an isolated pair of neutral Rh and Tl atoms, lowest electronic state found, relative to the separate atoms; scalar-relativistic CCSD(T) (remark: not checked against measurements); potential energy of interaction with the atoms 1 Å apart 298.6 eV
wurtzite CoO(0001) with 5.7 bridging OH per nm² (a model of cobalt's native oxide), reaction O-H* + Ru(EtCp)2 → O-Ru(EtCp)* + EtCpH (Ru(EtCp)2 = bis(ethylcyclopentadienyl)ruthenium) at a full inhibitor layer of acetic acid (bound by AcOH + OH* → C2H3O2* + H2O; 5.7 per nm²), less one molecule per cell,, 1.40 nm² cell, gas at 10 Pa; transition-state theory on optB88-vdW//r2SCAN+rVV10 (remark: not checked against measurements; from a constrained structure, not a true saddle; this method nearly closes the oxide's gap; with estimated vibrations); log10 of the rate constant from the adsorbed state in s⁻¹ at 250 °C -17.8